Q: What does HISS+SOC give for Ba3Si2As4 (C2/c)?
A: The computed smallest direct gap is 1.628 eV.

Q: What does HSE06+D3 give for LuSbI6 (C2)?
A: The computed smallest direct gap is 3.279 eV.